Computed values

r2SCAN run on Ba₂O₆ReTm [Fm3̄m] finished: Curie Weiss temperature without 4f moments = 160 K
HSE06 run on Ba₂ScCmO₆ [Fm3̄m] finished: calculated band gap = 0.26 eV
r2SCAN with spin–orbit coupling run on InSb3S6 [P21/m] (remark: The undoped crystal's own electrons and holes change the coefficient by 10 μV/K or more up to 10¹⁸ per cm³ at 900 K, and the second set's often at heavier doping and lower temperature too. Those values hang on the gap, and on giving electrons and holes the same relaxation time. r2SCAN usually makes a gap too narrow. HSE06 gives these bands a gap of 1.73 eV) finished: undoped Seebeck coefficient with scattering by density of states (600 K) = -958 μV/K
r2SCAN+rVV10 and r2SCAN run on P₆Sn₂Sr₅ [Pbam] finished: hole polaron mass = 0.69 m_e
r2SCAN with HSE06 band edges run on La₄O₁₂Zr₃ [P1], Ni_{Zr}, crystallographic site 1a located at 0.84, 0.7, 0.46 finished: transition level above valence band (+4/+3) = 0.59 eV
HSE06 with spin–orbit coupling run on Ag4TeO5 [I4/m] finished: undoped conductivity over relaxation time (600 K) = 0.0027 ×10¹⁸ per Ω m s, undoped conductivity over relaxation time (900 K) = 0.080 ×10¹⁸ per Ω m s
r2SCAN with HSE06 band edges run on AgAlCd₂O₄ [I4̄2m], Co_{Al}, atomic chemical potentials pinned by the products of host decomposition finished: formation energy with Fermi level in mid gap = 0.39 eV
r2SCAN+rVV10 shifted to the HSE06 gap run on C₃₄H₂₆O₄ [P1̄] finished: refractive index at 589 nm = 1.88
r2SCAN run on AuBa₂In₄Zn₃ [P4̄m2], 197Au Mössbauer parameters finished: quadrupole splitting (Au) = 0.14 mm/s, field gradient Vzz (Au) = 1.31 ×10²¹ V/m², field gradient's asymmetry (Au) = 0.00
r2SCAN run on Nb5Mn4Fe [P4/mmm] finished: energy above hull = 78 meV/atom
r2SCAN with spin–orbit coupling run on Sb₄Se₃ [R3̄m] (remark: The undoped crystal's own electrons and holes change the coefficient by 10 μV/K or more up to 10²⁰ per cm³ at 300 K, up to 10²⁰ at 600 K and up to 10²⁰ at 900 K, and the second set's often at heavier doping and lower temperature too. Those values, of which some even have their sign reversed, hang on the overlap, and on giving electrons and holes the same relaxation time. r2SCAN can close a real gap. HSE06 gives these bands no gap) finished: undoped Seebeck coefficient (a, 900 K) = 3 μV/K, undoped Seebeck coefficient (c, 300 K) = 36 μV/K, undoped Seebeck coefficient (c, 600 K) = -22 μV/K, undoped Seebeck coefficient (c, 900 K) = -98 μV/K
r2SCAN run on Au₄BiY [P6/mmm], 197Au Mössbauer parameters finished: quadrupole splitting (Au) = 1.26 mm/s, field gradient Vzz (Au) = 11.9 ×10²¹ V/m², field gradient's asymmetry (Au) = 0.00
r2SCAN run on B₂GdIr₂ [Fddd] finished: field gradient Vzz (Ir) = 23.4 ×10²¹ V/m², field gradient's asymmetry (Ir) = 0.15
r2SCAN run on LaO₉Ta₃ [Pnma], 300 K finished: frequency below which heat is carried in 100 nm grains (50%) = 89 cm-1, frequency below which heat is carried in 100 nm grains (90%) = 384 cm-1
r2SCAN+rVV10 run on AsLa₆P₄ [Cmcm] finished: magnetic moment = 0.00 μB per atom
r2SCAN with HSE06 band edges run on 3C-SiC(100)–CuSe₂ interface (remark: this method failed its lab check) finished: electron barrier = 0.21 eV